Simulation summary

compound & space group & system & functional & remark & anisotropic ¹⁸³W hyperfine coupling constant b (A∥ = a + 2b) [MHz] \\
\hline
ordered Hf0.5Zr0.5O2 & #7 & W_Hf–v_O complex, polar orthorhombic phase, Hf and Zr in alternate (001) planes, charge +3, spin 1/2, on the O site with 2 Hf and 2 Zr at a mean 2.19 Å, about C1 symmetry, nucleus: W with 6 O at 1.81 to 2.13 Å, part of the defect and with the most spin & DD-PBE0 on HSE06 geometries & transition-metal guests' couplings missed their lab check; the orbital term is left out, and may be large; the isotropic part lacks core polarization & -35.1 \\